Ag4CuAuBi2Te8 (space group I-4m2) | r2SCAN meta-GGA | formation energy: 0.02 eV per atom
PbTiAs2O8 (space group C2/m) | WC (remark: doubtful: it includes the strain energy of another functional's geometry) | formation energy: -1.61 eV per atom
HfZnBi (space group I4/mmm) | r2SCAN meta-GGA | formation energy: -0.18 eV per atom
Hf3Pt (space group Pm-3n) | HSE06 hybrid DFT (remark: doubtful: it includes the strain energy of another functional's geometry) | formation energy: -0.58 eV per atom
Na3Ag3Zn2NiO6 (space group P31m) | revTPSS (remark: doubtful: it includes the strain energy of another functional's geometry) | formation energy: -0.72 eV per atom
CaPdP (space group Pmc21) | HSE06 hybrid DFT | formation energy: -1.16 eV per atom
VHfCN (space group R3m) | rSCAN (remark: doubtful: it includes the strain energy of another functional's geometry) | formation energy: -1.21 eV per atom
AlYMg2 (space group Fm-3m) | PET-OMAD-S (machine-learned potential) | formation energy: -0.05 eV per atom
RbPbBi (space group P63mc) | r2SCAN meta-GGA | formation energy: -0.38 eV per atom
Zr12Cu3Ni (space group I4/mmm) | HSE06 hybrid DFT | formation energy: -0.08 eV per atom
LuNi2Ge2 (space group I4/mmm) | DFT (PBEsol) | formation energy: -0.69 eV per atom
CrV2NbN4 (space group I-4m2) | RPA@PBEsol (remark: doubtful: it includes the strain energy of another functional's geometry) | formation energy: -0.85 eV per atom